Calculated properties

SrPb$_{2}$Bi intermetallic (space group P4/mmm), +1.6% biaxial strain in the (110) plane; PET-OMat-S (machine-learned potential); E(ε) − E(0) 2.811 meV/atom; average in-plane stress (tensile positive) 0.841 GPa
Cd3ZnS3Te (space group Pm), -1% biaxial strain in the (010) plane; DFT (r2SCAN); E(ε) − E(0) 1.343 meV/atom; average in-plane stress (tensile positive) -0.820 GPa
Fr2BaSrF6 (space group Fm-3m), -1% biaxial strain in the (111) plane; DFT (r2SCAN); E(ε) − E(0) 0.696 meV/atom; average in-plane stress (tensile positive) -0.467 GPa
B$_{2}$NP (space group Pmn2$_{1}$), -0.75% uniaxial strain along [010]; GFN1-xTB (tight binding); E(ε) − E(0) 0.797 meV/atom; uniaxial stress (tension positive) -3.874 GPa
Cd$_{3}$Zn$_{2}$S$_{4}$Se (space group R3m), -1.5% uniaxial strain along [11-20]; r2SCAN+D3(BJ)-ATM; E(ε) − E(0) 0.979 meV/atom; uniaxial stress (tension positive) -0.903 GPa
Cu$_{2}$ZnSiS$_{2}$Te$_{2}$ (space group C2), +1.5% biaxial strain in the (001) plane; PET-MAD-S 1.6 (machine-learned potential); E(ε) − E(0) 3.129 meV/atom; average in-plane stress (tensile positive) 1.503 GPa
In$_{2}$Al$_{2}$P$_{3}$As (space group R3m), +1% uniaxial strain along [0001]; DFT (r2SCAN); E(ε) − E(0) 0.967 meV/atom; uniaxial stress (tension positive) 1.311 GPa
lead tin telluride (Pb$_{4}$SnTe$_{5}$) (space group R$\bar{3}$m), -1% biaxial strain in the (0001) plane; MACE-MPA-0 (machine-learned potential); E(ε) − E(0) 1.150 meV/atom; average in-plane stress (tensile positive) -0.531 GPa
rhombohedral perovskite KNbO$_{3}$, +4.5% uniaxial strain along [11-20], other dimensions held; BLYP; E(ε) − E(0) 14.20 meV/atom; uniaxial stress (tension positive) 6.431 GPa
δ-Al$_{3}$Ni$_{2}$ (space group P$\bar{3}$m1), -3% uniaxial strain along [11-20]; MACE-MPA-0 (machine-learned potential); E(ε) − E(0) 8.214 meV/atom; uniaxial stress (tension positive) -6.213 GPa
Mg$_{2}$Hg$_{3}$Se$_{3}$Te$_{2}$ (space group R3m), +3% biaxial strain in the (0001) plane, other dimensions held; PBEsol+D3(BJ); E(ε) − E(0) 18.75 meV/atom; average in-plane stress (tensile positive) 3.185 GPa
Ca$_{2}$AgO$_{6}$I (space group R3), +4.5% uniaxial strain along [1-100], other dimensions held; MACE-MPA-0+D3(BJ) (machine-learned potential); E(ε) − E(0) 13.13 meV/atom; uniaxial stress (tension positive) 6.345 GPa